Computed values

## baddeleyite-type hafnium(IV) oxide, Al atom occupying a Hf lattice site neighboring a vacancy on the O sublattice, on the O site with 3 Hf neighbours at a mean 2.08 Å, net spin 1 μB at charge +2 and 0 μB at charge +1, in a metastable form at charge +1
r²SCAN + one-dimensional multiphonon theory with HSE06 coupling results
remark: one charge would lose its carrier to a band; the host also self-traps holes; from an extrapolated curve; such values missed their lab check badly, and real capture can be far faster
direct multiphonon capture cross-section at 300 K (hole capture at charge +1): 3.8e-22 cm²

## elemental silicon-I, Se at a substitutional site neighboring the Ni interstitial, charge 0, atom: Se with 4 Si at 2.48 to 2.65 Å, part of the defect
PBEsol ΔSCF on r²SCAN geometries results
remark: such values missed their lab check, which had only other elements; one k-point can split like atoms by about 0.3 eV; less sure, as charge may have moved towards the hole
core-level Se 3d binding-energy shift (relative to Se on Si's site at charge 0): -0.07 eV